At the HSE06 level, Au incorporated on the Si sublattice (site 2 of 2) in SiO2 (space group No. 19) (1 in 16) (remark: doubtful: it includes the strain energy of another functional's geometry) shows a substitutional energy of 13.11 eV.
According to HSE06, Mn3Al2B2 (space group No. 65) (remark: doubtful: it includes the strain energy of another functional's geometry) has a ΔEf of 0.13 eV per atom.
At the vdW-DF-cx level, In2GaNSb2 (space group No. 156) (remark: doubtful: it includes the strain energy of another functional's geometry) shows a ΔEf of 0.21 eV per atom.
According to PBEsol, the (11-20) face of SrMgAuAg (space group No. 160) (9.4 Å film) has a WF of 3.53 eV.
According to r2SCAN+D3(BJ), a neutral Li monovacancy in LiSb3O8 (space group No. 14) (48-atom cell, from the pure elements) has a defect formation enthalpy ΔHf of 6.64 eV.
At the PBEsol level, TaNbCo4Al2 (space group P4/mmm) shows a magnetization M of 0.50 μ_B/atom.
At the MACE-MPA-0 (machine-learned potential) level, a neutral Lu-on-Sr antisite (site 1 of 3) in Sr3Lu4O9 (space group No. 146) (32-atom cell, from the pure elements) shows a defect formation enthalpy ΔHf of -1.36 eV.
At the N12 level, Ta substituting for Nb (site 1 of 3) in Nb3MoAl2C2 (space group P3m1) (1 in 12) shows a substitutional energy of 0.00 eV.
At the HSE06 level, SrZnGa3 (space group No. 42) shows a density of states within about 0.4 eV of the Fermi energy of 0.271 states/eV per atom.
At the r2SCAN level, Ca2Au4AgGa3 (space group No. 115) shows a density of states within about 0.4 eV of the Fermi energy of 0.380 states/eV per atom.
At the LDA level, the (001) face of Fe2PdNi6 (space group No. 12) (7.1 Å film) shows a density of states within about 0.2 eV of the Fermi energy of 1.383 states/eV per atom, an electron spin polarization in an energy window around EF of -72.54 % and a largest local magnetic moment (spin contribution) of 2.830 μ_B.
At the r2SCAN level, the (100) face of La2Sb (space group No. 139) (9.1 Å film) shows a WF of 2.79 eV.